First-principles data

tetragonal CBr₄ [I4̄2m], at a pressure of 1 GPa | SCAN+rVV10 | hole conductivity effective mass (directional harmonic mean): 1.232 mₑ
Sn5S2Se2Te [R3m], +0.8% biaxial strain in the (10-10) plane | HSE | cell length c: 53.57 Å | density ρ: 5.669 g cm⁻³ | average nearest-neighbor distance ⟨d_NN⟩: 2.848 Å | shortest S nearest-neighbour distance: 2.761 Å | maximum distance from S to its first-shell neighbors: 3.163 Å | relative change in the (101̄0) interplanar spacing: -0.610 %
YGa3 [Pm-3m] | rev-vdW-DF2 | V/N: 19.5 Å3/atom
trigonal SnHgS [P3m1] | DFT-LDA | formation enthalpy: -0.28 eV/atom